1T-NiTe2, neutral antisite Te on the Ni sublattice (Te_Ni), 27-atom cell, Ni-rich by revPBE (remark: doubtful: it includes the strain energy of another functional's geometry) => formation energy 3.17 eV
orthorhombic CdMgSSe in Pmm2, neutral antisite Mg on the Cd sublattice (Mg_Cd), 32-atom cell, from the pure elements by r2SCAN => formation energy -1.54 eV